Simulation summary

| formula | theory | remark | γ_GB [J/m2] | ΔV/A [Å] |
|---|---|---|---|---|
| the (30-32)[1-210] symmetric tilt grain boundary in hcp Hf | r2SCAN meta-GGA | this method missed its lab check | 0.783 | 0.29 |